According to HSE06@PBE, a two-dimensional crystal of ordered MoSe0.5S1.5 (+1.6% uniaxial strain along a shortest lattice vector, other dimensions held) has an EA of 3.72 eV.

According to PBE, a sheet of GaTe has an EA of 3.88 eV.

According to RPBE, a two-dimensional crystal of ordered W0.5Mo0.5S2 (-1.5% biaxial strain in its plane) has an EA of 3.75 eV.

According to optB86b-vdW, a two-dimensional crystal of SnGeBi4Te8 (+2% uniaxial strain in its plane, at right angles to a shortest lattice vector, other dimensions held) (remark: doubtful) has an EA of 5.16 eV.